V_O–N complex near the a-HfO2/a-SiO2 interface, 1.2 Å into the amorphous HfO2 from interface 1
functional: HISS
remark: one site in one model; a nearby site is lower; a lower state of another sort isn't counted; a lower structure may be missing; includes a wider rearrangement of the stack; not checked against measurements
E_b(N) at constant q = +2 (vs. free N atom, E_b > 0 means bound): 2.66 eV